| Formula | Space group | System | Method | Remark | ¹⁴N quadrupole coupling constant e²qQ/h [MHz] |
|---|---|---|---|---|---|
| wurtzite GaN | P63mc | substitutional Re on the Ga site, charge +1, spin 1/2, about Cs symmetry, nucleus: N with 1 Re at 1.93 Å and 3 Ga at 1.98 to 2.00 Å, 1.93 Å from the atom with the most spin, mean of 2 alike | DD-PBE0 on HSE06 geometries | the sign means little, as η is near 1 | 0.31 |